Task: estimate the HSE03 result for SnGeSeTe [Pmc2_1] (+2% equibiaxial strain in (100), other strain components zero).
Answer: computed energy gap 0.73 eV